magnesium scandium selenide (space group #166) by r²SCAN+D3(BJ) => volume 27.2 A^3/atom
BaPdCdGa (space group #160), -2% uniaxial strain along [0001] by PET-OMAD-S (machine-learned potential) => volume 25.4 A^3/atom
Mg2Cd4S3Se3 (space group #156), at 3 GPa by PBEsol+D3 => volume 23.9 A^3/atom
TiHf2Ge6 (space group #21) by HSE06 hybrid DFT => volume 17.0 A^3/atom